DFT results

HSE06 gives LaFeC$_{2}$ (space group Cc, monoclinic) a magnetization M of 0.37 μB/atom. vdW-DF2 gives Li$_{2}$RuIrNi$_{2}$Ga$_{2}$ (space group P$\bar{4}$m2, tetragonal) (2 + 2 superlattice) a near-Fermi-level density of states (DOS, window half-width ≈ 0.4 eV) of 0.591 states/eV per atom. r2SCAN predicts that SrAgBiS$_{3}$ (space group P2$_{1}$/m, monoclinic) (remark: doubtful) has an electron effective mass of 0.37 m0. LDA+U+SOC gives CsScO2 (space group R-3m) a direction-averaged hole mass m$_{h}$ (harmonic mean) of 0.939 m0. HSE06 gives BiSbNb$_{2}$O$_{8}$ (space group Cm, monoclinic) (1 + 1 superlattice) a ΔE$_{f}$ of -2.16 eV atom⁻¹. PBEsol+DMFT predicts that Ti$_{4}$CrMoCo$_{2}$ (space group Pmma, orthorhombic) (2 + 2 superlattice) has a maximum long-time d-shell magnetic moment in the paramagnetic phase of 0.775 Bohr magnetons, a largest instantaneous d-shell magnetic moment of 2.149 Bohr magnetons and a ratio of the quasiparticle effective mass to the band mass of 1.427. HSE06 gives BaSrAu$_{2}$Si$_{2}$ (space group P$\bar{6}$m2, hexagonal) (3 + 3 superlattice) a calculated band gap of 0.00 eV. r2SCAN+D3(BJ) predicts that an isolated sheet of Sb$_{2}$S$_{2}$Te (two layers, parallel, S over S) has an electron affinity χ of 4.80 eV.